Fe3Al (Fm-3m), -1% biaxial strain in the (111) plane by PBEsol+SOC → theoretical electronic band gap 0.00 eV [observed: unstrained Fe3Al (Fm-3m): band gap = 0 eV (metallic, no gap)]
RhCu₄Al₅ (C2/m, monoclinic) by GGA-PBEsol → D(E) averaged from about 0.2 eV below to about 0.2 eV above EF 0.275 states/eV per atom, isotropic shear modulus μ (Hill approximation) 73.41 GPa, aggregate Young's modulus Y (VRH) 186.7 GPa, ν_VRH 0.271, speed of sound (longitudinal, polycrystalline) 6.292 km s⁻¹, transverse sound velocity vt of the polycrystalline aggregate 3.525 km s⁻¹
Sc₃AsS (P2₁/m, monoclinic) by PET-MAD-S 1.6 (machine-learned potential) → volume per atom 20.4 Å³/atom
MnPd₅As (P4/mmm, tetragonal), spins parallel by WC → theoretical electronic band gap 0.00 eV
CoAgCuAl (Pmmm, orthorhombic) by EAM (force field) (remark: doubtful: it relaxed to a cell whose proportions differ from the given one's by over 8%) → volume per atom 14.4 Å³/atom
Nb₂Mo₅ (R3̄m, rhombohedral) by MS0 → volume per atom 16.1 Å³/atom
Pd₂AuBi₄ (R3̄m, rhombohedral) by MACE-MPA-0 (machine-learned potential) → lowest Γ-point phonon frequency excluding acoustic modes (imaginary reported as negative) 36.11 cm⁻¹
L12 PtCu₃, -1.5% uniaxial strain along [110] by LDA (VWN) → theoretical electronic band gap 0.00 eV [observed: unstrained PtCu3 (ordered L1_2, Pm-3m): band gap = 0 eV (metallic, no gap)]